DFT results

RbLi2BiCl6 (#148), (11-20) surface plane, 9.9 Å slab
functional: DFT (LDA)
electron affinity (EA): 3.90 eV

wurtzite-stannite Cu2ZnGeS4 (Pmn21), Bi substituting for S (site 1 of 3), 1 in 16
functional: DFT-HSE06
remark: doubtful: it includes the strain energy of another functional's geometry
substitution energy: 2.69 eV

SrPdIn4 (#11), Au atom occupying a Pd lattice site, 1-in-4 replacement
functional: optB88-vdW
remark: doubtful: it includes the strain energy of another functional's geometry
substitution energy: 0.41 eV

Au3SbBi2 (#63)
functional: DFT-HSE06
computed bandgap energy: 0.00 eV